Simulation summary

AsMnORh in P4/nmm, #129, N(O) defect, 1 out of 8
functional: HSE06
remark: doubtful: it includes the strain energy of another functional's geometry
substitution energy: 3.06 eV

IrNiSi4 in R-3m, Zn substituting for Si (4-fold site), 1 in 16
functional: r²SCAN+SOC
substitution energy: 0.43 eV

α-OSn in P4/nmm, #129, Mo(Sn) defect, 1 out of 16
functional: LDA
remark: doubtful: it includes the strain energy of another functional's geometry
substitution energy: 2.69 eV

Cu9Ga2Sc in C2/m, #12, Hg(Ga) defect, 1 out of 6
functional: BEEF-vdW
remark: doubtful: it includes the strain energy of another functional's geometry
substitution energy: 0.57 eV

RhPdGa in I4mm, Co substituting for Pd, 1 in 9
functional: r²SCAN+rVV10
substitution energy: 0.76 eV

CNNbTa in P3m1, #156, Pb(Ta) defect (next to 6 C), 1 out of 12
functional: r2SCAN
substitution energy: 8.57 eV

Ag3AuBa2Sn4 in P-4m2, #115, Pd(Au) defect, 1 out of 4
functional: PET-MAD-S 1.6 (machine-learned potential)
substitution energy: -0.27 eV

HgPbSSe in P3m1, #156, Ga(Pb) defect, 1 out of 9
functional: r²SCAN+SOC
remark: doubtful: it includes the strain energy of another functional's geometry
substitution energy: 0.50 eV

Ag2CdSe4Sn in Pm, #6, Al(Cd) defect, 1 out of 4
functional: r²SCAN+D3(BJ)
remark: doubtful: it includes the strain energy of another functional's geometry
substitution energy: -1.24 eV

Al4EuRhSi2 in P4/mmm, #123, Ir(Rh) defect, 1 out of 4
functional: HSE06
remark: doubtful: it includes the strain energy of another functional's geometry
substitution energy: -0.03 eV

Ge3Se3SnTe in R3m, #160, Ga(Sn) defect, 1 out of 4
functional: r2SCAN
substitution energy: 0.13 eV

In5Se6 in C2/m, #12, Cd(In) defect (site 2 of 3), 1 out of 15
functional: HSE06
substitution energy: -0.15 eV

Ca2CoGe4Ru3 in P-4m2, #115, Os(Ru) defect (site 1 of 3), 1 out of 9
functional: r2SCAN
substitution energy: 0.62 eV

Ga3Pt4SiY2 in C222, #21, In(Ga) defect (4-fold site), 1 out of 9
functional: HSE06
substitution energy: 1.07 eV

BPt in R-3m, #166, Pd(Pt) defect, 1 out of 14
functional: WC
remark: doubtful: it includes the strain energy of another functional's geometry
substitution energy: 0.20 eV

beta1-Ni3Si, Ti(Ni) defect, 1 out of 24
functional: r2SCAN
substitution energy: 0.06 eV

A15 GeNb3 in Pm-3n, #223, Ta(Ge) defect, 1 out of 8
functional: SevenNet-l3i5 (machine-learned potential)
substitution energy: 1.19 eV

MgO3Si post-perovskite, Sc(Mg) defect, 1 out of 6
functional: PBEsol
substitution energy: 0.56 eV

reidite (O4SiZr) in I4_1/a, #88, Ga(Si) defect, 1 out of 10
functional: HSE06
remark: doubtful: it includes the strain energy of another functional's geometry
substitution energy: 5.80 eV

Hf2PdSi2 in C2/m, #12, Al(Si) defect (next to 5 Hf, 3 Pd and 1 Si), 1 out of 12
functional: PBEsol
substitution energy: 0.80 eV

monoclinic LaTaO4 in P21/c, Sc substituting for Ta, 1 in 4
functional: r2SCAN
substitution energy: 4.10 eV

As2Ga3InN2 in R3m, #160, Si(N) defect (next to 3 Ga and 1 In), 1 out of 8
functional: PBEsol
remark: doubtful
substitution energy: -0.06 eV

CaGa4O7 in C2/c, Se substituting for O (site 1 of 4), 1 in 14
functional: r²SCAN+D3(BJ)-ATM
substitution energy: 4.07 eV

W2C in P-31m, Ti substituting for W, 1 in 18
functional: PET-OMat-S (machine-learned potential)
substitution energy: -1.70 eV